Simulation summary

| formula | case | method | remark | result |
|---|---|---|---|---|
| CCHCHCHCCH₂CH₂CHO/Rh(111) adsorption system | - | rev-vdW-DF2 | some starts fell apart, so it may be short-lived | net Bader charge on the adsorbate -0.92 e; work function change on adsorption (one adsorbate per 1.01 nm²) -1.03 eV; highest harmonic wavenumber of the adsorbate 3054 cm-1 |
| SiF on Si-terminated MnP-type RhSi(011), axes b < a < c | - | rev-vdW-DF2 | - | net Bader charge on the adsorbate 0.35 e; work function change on adsorption (one adsorbate per 1.58 nm²) 0.14 eV; highest harmonic wavenumber of the adsorbate 826 cm-1 |
| SiH3(NMe2) adsorbed on bare α-MoO3(010) | coverage 0.77 per nm², intact | r2SCAN+rVV10 | the gap nearly closes, so it's sensitive to the cell and method; at best metastable, as a reacted form is lower in r2SCAN+rVV10 | net Bader charge on the adsorbate 0.33 e; vacuum level shift on adsorption -0.98 eV; magnitude of the adsorbate's Hirshfeld spin moment 0.29 μB |
| H₂* on H-precovered Mo(110), 8.0 H nm⁻² | 1.12 nm² cell | rev-vdW-DF2 | it may split as it lands | net Bader charge on the adsorbate -0.15 e; work function change on adsorption -0.08 eV; highest harmonic wavenumber of the adsorbate 2574 cm-1 |
| CCCCO adsorbed on Ru(10-11) | - | rev-vdW-DF2 | - | net Bader charge on the adsorbate -1.09 e; work function change on adsorption (one adsorbate per 0.93 nm²) 0.47 eV; highest harmonic wavenumber of the adsorbate 1700 cm-1 |
| NiCp adsorbed on Al/Ni-terminated NiAl(110) precovered with 3.2 I per nm² | 0.94 nm² cell | rev-vdW-DF2 | - | net Bader charge on the adsorbate -0.57 e; work function change on adsorption -0.10 eV; highest harmonic wavenumber of the adsorbate 3150 cm-1 |
| SiN(CH₃)₂/W(110) adsorption system | - | rev-vdW-DF2 | - | net Bader charge on the adsorbate -0.15 e; work function change on adsorption (one adsorbate per 1.14 nm²) -0.61 eV; highest harmonic wavenumber of the adsorbate 3007 cm-1 |
| HCl on β-Si₃N₄(0001) (6.0 F/nm², 6.0 NH/nm²) | coverage 0.67 per nm², intact | r2SCAN+rVV10 | - | net Bader charge on the adsorbate 0.02 e; vacuum level shift on adsorption 0.07 eV |
| SiN(ads) on IrAl(110) with Al/Ir termination | - | rev-vdW-DF2 | - | net Bader charge on the adsorbate -0.82 e; work function change on adsorption (one adsorbate per 1.02 nm²) -0.13 eV; highest harmonic wavenumber of the adsorbate 702 cm-1 |
| N(CH₃)₂ adsorbed on (10-11)-oriented ε-TaN terminated by nitrogen atoms | - | rev-vdW-DF2 | - | net Bader charge on the adsorbate -0.46 e; work function change on adsorption (one adsorbate per 1.12 nm²) -0.34 eV; highest harmonic wavenumber of the adsorbate 3040 cm-1 |
| NMe3 adsorbed on TiN(111), with a full layer of O in the places of the next N, and H on one O in three | coverage 1.08 per nm², intact | r2SCAN+rVV10 | an idealized termination | net Bader charge on the adsorbate 0.24 e; work function change on adsorption -1.44 eV |
| CH₃NCH₂O/Cu(111) adsorption system | - | rev-vdW-DF2 | - | net Bader charge on the adsorbate -0.92 e; work function change on adsorption (one adsorbate per 0.9 nm²) -0.49 eV; highest harmonic wavenumber of the adsorbate 2933 cm-1 |
| TiCl₄ on the 2×1 Ge(100) surface, each dimer half OH- and half H-terminated, with the OH ends all on one side of the row | coverage 0.78 per nm², intact | r2SCAN+rVV10 | - | net Bader charge on the adsorbate -0.13 e; vacuum level shift on adsorption 0.68 eV |
| Co(CO) on Co/Si-terminated CoSi(100) in the presence of preadsorbed SiCl (8.5 × 10¹⁴ cm⁻²) | 1.17 nm² cell | rev-vdW-DF2 | the layer rearranges into a higher form than its reference, and a lower one may exist; the search may have missed a lower arrangement of the layer | net Bader charge on the adsorbate -0.61 e; work function change on adsorption -0.12 eV; highest harmonic wavenumber of the adsorbate 1980 cm-1 |
| adsorbed C₂H₄ on amorphous HfO₂ at an OH coverage of 6.7 groups per nm² | coverage 0.84 per nm², intact | r2SCAN+rVV10 | one small patch, and a learned potential made the glass | net Bader charge on the adsorbate 0.02 e; vacuum level shift on adsorption -0.09 eV |
| atomic Cl/Ni(111), clean surface | coverage 1.20 per nm² | r2SCAN+rVV10 | - | net Bader charge on the adsorbate -0.52 e; work function change on adsorption 0.00 eV; magnitude of the adsorbate's Hirshfeld spin moment 0.07 μB |
| CNH₂ adsorbed on the Si-terminated NbSi₂(10-12) surface | - | rev-vdW-DF2 | the surface itself rearranges | net Bader charge on the adsorbate -1.23 e; work function change on adsorption (one adsorbate per 1.53 nm²) -0.42 eV; highest harmonic wavenumber of the adsorbate 3414 cm-1 |
| Mo(CH₃C(CH₂)(CH₃)N)* on Si-terminated Mo₃Si(110) | - | rev-vdW-DF2 | - | net Bader charge on the adsorbate -1.33 e; work function change on adsorption (one adsorbate per 1.35 nm²) -0.71 eV; highest harmonic wavenumber of the adsorbate 3009 cm-1 |
| EtCOOH adsorbed on amorphous SiO2 with 4.1 OH per nm² | coverage 0.69 per nm², intact | r2SCAN+rVV10 | one small patch, and a learned potential made the glass; the surface is metastable, as it has a lower form | net Bader charge on the adsorbate 0.01 e; vacuum level shift on adsorption 0.04 eV |
| SiCl₄/fluorinated α-Al₂O₃(0001) (15.3 bridging F nm⁻²) | coverage 0.73 per nm², intact | r2SCAN+rVV10 | - | net Bader charge on the adsorbate 0.02 e; vacuum level shift on adsorption 0.01 eV |
| trimethyl(pyrrolidino)silane adsorbed on amorphous Si2N2O with 1.7 NH2, 3.4 OH and 3.4 NH per nm² | coverage 0.85 per nm², intact | r2SCAN+rVV10 | one small patch, and a learned potential made the glass; the surface is metastable, as it has a lower form | net Bader charge on the adsorbate 0.03 e; vacuum level shift on adsorption -0.20 eV |
| CH₃CNHCH₂/Ir(111) adsorption system | - | rev-vdW-DF2 | - | net Bader charge on the adsorbate 0.06 e; work function change on adsorption (one adsorbate per 1.03 nm²) -1.36 eV; highest harmonic wavenumber of the adsorbate 3356 cm-1 |
| Si-terminated C49-TiSi₂(021) slab (cell edges a < c < b) with adsorbed Ti(C₆H₆) | - | rev-vdW-DF2 | - | net Bader charge on the adsorbate 0.88 e; work function change on adsorption (one adsorbate per 1.36 nm²) -0.83 eV; highest harmonic wavenumber of the adsorbate 3124 cm-1 |
| tmm adsorbed on Si-terminated tetragonal MoSi2(112) | tmm: trimethylenemethane | rev-vdW-DF2 | - | net Bader charge on the adsorbate -1.12 e; work function change on adsorption (one adsorbate per 1.24 nm²) -0.31 eV; highest harmonic wavenumber of the adsorbate 3133 cm-1 |
| EtSH adsorbed on GaN(0001), with NH2 on three in four of the top Ga atoms and NH3 on the rest | coverage 0.95 per nm², intact | r2SCAN+rVV10 | the slab has an unscreened polarization field | net Bader charge on the adsorbate -0.02 e; vacuum level shift on adsorption 0.18 eV |
| atomic H adsorbed on hydroxylated wurtzite ZnO(0001), with 5.6 bridging OH per nm² | coverage 0.92 per nm² | r2SCAN+rVV10 | a self-trapped state could be lower; the gap nearly closes, so it's sensitive to the cell and method; the slab has an unscreened polarization field; a bond of the surface opens | net Bader charge on the adsorbate 0.63 e; vacuum level shift on adsorption 0.02 eV; magnitude of the adsorbate's Hirshfeld spin moment 0.00 μB |
| acetone adsorbed on bare Co(0001) | coverage 1.19 per nm², intact | r2SCAN+rVV10 | - | net Bader charge on the adsorbate -0.56 e; work function change on adsorption -0.95 eV; magnitude of the adsorbate's Hirshfeld spin moment 0.11 μB |
| HfCp(NMe2)3 adsorbed on chlorinated rutile TiO2(110), with 2.6 terminal Cl and 2.6 bridging Cl per nm² | coverage 0.87 per nm², intact | r2SCAN+rVV10 | the gap nearly closes, so it's sensitive to the cell and method | net Bader charge on the adsorbate 0.44 e; vacuum level shift on adsorption -1.87 eV; magnitude of the adsorbate's Hirshfeld spin moment 0.46 μB |
| HCHO on bare NiSi(010), Miller indices referred to the Pnma cell with b as the short axis | coverage 0.89 per nm², intact | r2SCAN+rVV10 | the thin slab distorts; the surface is metastable, as it has a lower form | net Bader charge on the adsorbate -1.46 e; work function change on adsorption -0.05 eV |
| adsorption of TiCl₄ on GaAs(100)-(2×2) with As–As dimers, each bonded to one H | coverage 0.78 per nm², intact | r2SCAN+rVV10 | - | net Bader charge on the adsorbate -0.33 e; vacuum level shift on adsorption 0.72 eV |
| CH3CHCHC adsorbed on Si-terminated ZrSi2(021) (axes c < a < b) | - | rev-vdW-DF2 | - | net Bader charge on the adsorbate -1.80 e; work function change on adsorption (one adsorbate per 0.92 nm²) -0.43 eV; highest harmonic wavenumber of the adsorbate 3005 cm-1 |
| CH₃C(O)CHC(CH₂)O adsorbed on the Si-terminated CoSi₂(111) surface | - | rev-vdW-DF2 | - | net Bader charge on the adsorbate -1.58 e; work function change on adsorption (one adsorbate per 1.12 nm²) -1.28 eV; highest harmonic wavenumber of the adsorbate 3125 cm-1 |